Computed values

Rb$_2$Li$_2$GeS$_4$ [C2/c, monoclinic]
functional: r²SCAN+rVV10 shifted to the HSE06 gap
n (λ = 589 nm, E at 55° to c): 2.00
index of refraction for b-polarized light (589 nm): 2.03
refractive index at 589 nm for light polarized at 32° to a: 2.03

Ag$_2$ZnGeTe$_4$ [I-4, tetragonal]
functional: r²SCAN+rVV10 shifted to the HSE06 gap
RI at 589 nm (polarization ⊥ c): 2.93
refractive index n$_c$ at 589 nm: 2.67

FrAlH₂ [Cmcm]
functional: r²SCAN shifted to the HSE06 gap
index of refraction for a-polarized light (589 nm): 2.10
index of refraction for b-polarized light (589 nm): 2.13
refractive index n$_c$ at 589 nm: 2.68

Rb$_4$Ce$_3$PuSe$_8$ [R-3m, rhombohedral]
functional: r²SCAN+rVV10 shifted to the HSE06 gap
RI at 589 nm (polarization ⊥ c): 2.22
refractive index n$_c$ at 589 nm: 2.07

Cs$_2$TiH$_4$F$_{10}$ [P2$_1$/c, monoclinic]
functional: r²SCAN shifted to the HSE06 gap
n (λ = 589 nm, E at 6° to c): 1.44
index of refraction for b-polarized light (589 nm): 1.46
refractive index at 589 nm nearly parallel to a*: 1.48

Ag2BeSnS4 [I-42m]
functional: r²SCAN shifted to the HSE06 gap
RI at 589 nm (polarization ⊥ c): 2.59
refractive index n$_c$ at 589 nm: 2.80

C$_{28}$H$_{16}$N$_{10}$NiS$_4$ [I-4, tetragonal]
functional: r²SCAN+rVV10 shifted to the HSE06 gap
RI at 589 nm (polarization ⊥ c): 2.39
refractive index n$_c$ at 589 nm: 2.23

C$_9$H$_{18}$CoN$_3$OS$_2$ [P-1, triclinic]
functional: r²SCAN+rVV10 shifted to the HSE06 gap
refractive index at 589 nm for light polarized at 18° to a: 1.87
principal refractive index at 589 nm (38° from b): 1.92
n (λ = 589 nm, E at 46° to c): 2.14